monoclinic ordered Hf$_{0.5}$Ti$_{0.5}$SeTe in #10, ε_[010] = +1%, uniaxial by rVV10 → longest Hf–X distance (X = first-shell neighbor) 2.887 angstrom, strain averaged over the two transverse directions -0.368 %
Sc9Hf2Zr in Immm, -1.5% uniaxial strain along [010] by r²SCAN → longest Hf–X distance (X = first-shell neighbor) 3.275 angstrom, strain averaged over the two transverse directions 0.573 %
monoclinic Sr$_{2}$Hf$_{3}$O$_{8}$ in #12, at 4.5 GPa by r²SCAN → longest Hf–X distance (X = first-shell neighbor) 2.199 angstrom, dilatation ΔV/V -3.550 %
orthorhombic BaCu$_{2}$HfS$_{4}$ in #23 by r²SCAN → longest Hf–X distance (X = first-shell neighbor) 2.404 angstrom
HfMoGe in Pnma, +1.5% uniaxial strain along [010] by r²SCAN → longest Hf–X distance (X = first-shell neighbor) 3.145 angstrom, strain averaged over the two transverse directions -0.508 %
Hf3PbO8 in Immm, -2% biaxial strain in the (001) plane by r²SCAN → longest Hf–X distance (X = first-shell neighbor) 2.086 angstrom, strain perpendicular to the (001) plane 0.808 %
Hf2S3Se in Pm, -1.5% biaxial strain in the (100) plane by HSE06+D3 → longest Hf–X distance (X = first-shell neighbor) 2.647 angstrom, strain perpendicular to the (100) plane 0.542 %
orthorhombic-II hafnium(IV) oxide, +2.4% isotropic strain within the (001) plane by r²SCAN → longest Hf–X distance (X = first-shell neighbor) 2.580 angstrom, strain perpendicular to the (001) plane -1.987 %
tetragonal Hf$_{3}$SnO$_{8}$ in #121, +1.2% isotropic strain within the (001) plane by r²SCAN (remark: doubtful: the result may have an error that comes from the set-up or the analysis) → longest Hf–X distance (X = first-shell neighbor) 2.269 angstrom
Hf3TaN4 in Pmm2, +1.5% uniaxial strain along [100] by r²SCAN → longest Hf–X distance (X = first-shell neighbor) 2.288 angstrom, strain averaged over the two transverse directions -0.307 %
orthorhombic HfAl$_{5}$ in #65, ε_[001] = +2%, uniaxial by r²SCAN → longest Hf–X distance (X = first-shell neighbor) 2.934 angstrom, strain averaged over the two transverse directions -0.701 %
C49 HfSi2 in Cmcm, +1% biaxial strain in the (010) plane by r²SCAN → longest Hf–X distance (X = first-shell neighbor) 2.947 angstrom, strain perpendicular to the (010) plane -0.828 %
HfSe3 in P21/m, -1.5% uniaxial strain along [010] by r2SCAN+D3(BJ) → longest Hf–X distance (X = first-shell neighbor) 2.876 angstrom, strain averaged over the two transverse directions 0.339 %
monoclinic Hf$_{2}$ZrSSe$_{5}$ in #8, -1% isotropic strain within the (001) plane by HSE06+D3 → longest Hf–X distance (X = first-shell neighbor) 2.659 angstrom, strain perpendicular to the (001) plane 0.265 %
orthorhombic HfZr$_{2}$Co$_{3}$Zn$_{3}$In$_{3}$ in #44, +1% isotropic strain within the (001) plane by r²SCAN → longest Hf–X distance (X = first-shell neighbor) 2.742 angstrom, strain perpendicular to the (001) plane -1.407 %
orthorhombic Hf$_{2}$Sn in #65, -1% isotropic strain within the (100) plane by r²SCAN → longest Hf–X distance (X = first-shell neighbor) 3.307 angstrom, strain perpendicular to the (100) plane 1.181 %
orthorhombic Hf$_{2}$N$_{2}$S in #71, ε_[010] = -1.2%, uniaxial by GGA-PBEsol → longest Hf–X distance (X = first-shell neighbor) 2.120 angstrom, strain averaged over the two transverse directions 0.366 %
HfNi5 in Cmmm by r²SCAN → longest Hf–X distance (X = first-shell neighbor) 2.616 angstrom